Computed values

Task: estimate the DFT-PBEsol result for Ag2Cd in R-3m (on the lattice of Ag2In).
Answer: resistivity ρ at 300 K 5.1 μΩ cm

Task: estimate the PBE0 result for wurtzite BeS.
Answer: computed electronic band gap 5.35 eV
Experimentally, BeS (F-43m) has a band gap of 5.5 eV.